formula & symmetry & system & experiment & method & remark & ionization energy [eV] \\
\hline
CaHe2ZrF6 & Fm-3m & (110) surface, 12.1 Å film & - & PBEsol & - & 8.76 \\
GdSeO$_3$Cl & Pnma, No. 62 & (010) surface, slab thickness = 3.5 Å & - & PBEsol & - & 7.02 \\
LaTaO4 & I41/a & (001) surface, 11.5 Å film & - & vdW-DF2 & - & 7.09 \\
Hf2N2Se & Immm & (010) surface, 12.3 Å film & - & r²SCAN+D3(BJ) & - & 5.47 \\
SnSSe & - & 2D form & - & r²SCAN & - & 6.51 \\
BaCaCdAs$_2$ & Cmc2$_1$, No. 36 & (100) surface, slab thickness = 4.4 Å & - & r²SCAN+rVV10 & - & 2.66 \\
Rb$_2$KRhCl$_6$ & P$\bar{3}$m1, No. 164 & (11$\bar{2}$0) surface, slab thickness = 10.5 Å & - & mTASK & - & 5.75 \\
AuO & P2$_1$/c, No. 14 & (110) surface, slab thickness = 10.9 Å & - & HISS & - & 7.21 \\
InAl$_2$BAs$_4$ & R3m, No. 160 & (11$\bar{2}$0) surface, slab thickness = 7.9 Å & - & PBEsol & - & 5.02 \\
Al5P2As2Sb & R3m & (11-20) surface, 8.0 Å film & - & TASK & - & 5.43 \\
Cd$_2$HgS$_3$ & Cmc2$_1$, No. 36 & (100) surface, slab thickness = 18.6 Å & - & HSE06 & - & 6.34 \\
LiZrRhSn & F$\bar{4}$3m, No. 216 & (110) surface, slab thickness = 9.0 Å & - & HSE06 & - & 3.21 \\
Cd$_2$Hg$_2$ZnS$_5$ & Cm, No. 8 & (010) surface, slab thickness = 4.1 Å & - & SOGGA & - & 5.75 \\
ZnIn$_4$P$_4$S & R3m, No. 160 & (11$\bar{2}$0) surface, slab thickness = 6.2 Å & - & HSE06 & - & 5.67 \\
K$_2$RbCs$_3$Sb$_2$(11$\bar{2}$0) surface & P3m1 & 12.3 Å thick film & - & HSE06 & - & 2.52 \\
CdHg$_4$S$_2$Se$_3$ & I$\bar{4}$m2, No. 119 & (100) surface, slab thickness = 4.3 Å & - & HSE06 & - & 5.89 \\
Ge2SeTe & R3m & sheet, 1 layer & - & MGGAC & doubtful & 4.53 \\
Ba3MoO6 & C2/m & (010) surface, 12.1 Å film & - & r²SCAN+D3(BJ) & doubtful: the cells may differ in a second way, such as a distortion that only some of them made, so their differences needn't come from the stated change & 4.73 \\
bismuth phosphate & Cmcm, No. 63 & (100) surface, slab thickness = 7.0 Å & - & PBEsol+D3(BJ) & - & 6.19 \\
InAlSb2 & P-4m2 & (100) surface, 11.2 Å film & - & HSE06 & - & 4.99 \\
Ga$_4$N$_3$As & Cm, No. 8 & (010) surface, slab thickness = 8.4 Å & - & HSEsol & - & 5.48 \\
magnesium telluride & R$\bar{3}$m, No. 166 & 2D form, 2-layer & - & LDA & - & 5.89 \\
In$_3$AlAs$_2$Sb$_2$ & P3m1, No. 156 & (11$\bar{2}$0) surface, slab thickness = 8.8 Å & - & HISS+SOC & - & 5.32 \\
γ′-gallium selenide & - & 2D form, 2-layer & GaSe (phase not stated): ionisation energy 5.4 eV & TASK & - & 5.65 \\
Ge$_3$Si & P2$_1$/m, No. 11 & (100) surface, slab thickness 13.7 Å, H-passivated & - & PBEsol & - & 4.31 \\
CdHgZn$_3$Te$_5$ & Cm, No. 8 & (010) surface, slab thickness = 6.6 Å & - & PBEsol & - & 5.15 \\
InPS$_2$Se$_2$ & C2, No. 5 & (100) surface, slab thickness = 5.9 Å & - & LDA & - & 5.57 \\
In2SnO5 & Cmcm & (001) surface, 10.5 Å film & - & r²SCAN+rVV10 & - & 7.35 \\
BaZnTiSe$_4$ & P4/nbm, No. 125 & (100) surface, slab thickness = 12.2 Å & - & HSEsol+SOC & - & 6.38 \\
NaH$_3$O$_2$ & Pbca, No. 61 & 2D form, 1 layer thick & - & MS1 & - & 5.81 \\
AcOBr & P4/nmm & (100) surface, 4.3 Å film & - & r²SCAN & - & 6.76 \\
NbVO$_5$ & P4/nmm, No. 129 & (100) surface, slab thickness = 16.9 Å & - & PBEsol+U & - & 7.30 \\